First-principles data

## otherwise hydrogen-covered silicon (110) surface, reaction GeCl4(g) → GeCl3* + Cl* (dissociative adsorption) at two bonded surface atoms (bare Si and bare Si), 1.25 nm² simulation cell
r2SCAN+rVV10 results
TS distance between the Ge and Si atoms that become bonded: 3.74 angstrom
TS distance between the Cl and Si atoms that become bonded: 2.45 angstrom
d(Ge–Cl) at the TS (bond cleaved): 2.25 angstrom
lower bound on the imaginary vibrational wavenumber of the transition state: 97 cm⁻¹

## otherwise H-terminated Si0.5Ge0.5(001)-(2×1), coherently strained to Si (−2.0% strain), reaction Ge2H6(g) → GeH3* + GeH3* (dissociative adsorption; GeH3 goes to the Si atom and GeH3 to the Ge atom) at the two atoms of one dimer (bare Si and bare Ge), 2.36 nm² simulation cell
r2SCAN+rVV10 results
remark: one random arrangement of the alloy
TS distance between the Ge and Si atoms that become bonded: 2.88 angstrom
transition-state interatomic distance of the Ge–Ge bond made in the reaction: 2.77 angstrom
TS bond length of the Ge–Ge bond that is cleaved: 2.65 angstrom
lower bound on the imaginary vibrational wavenumber of the transition state: 208 cm⁻¹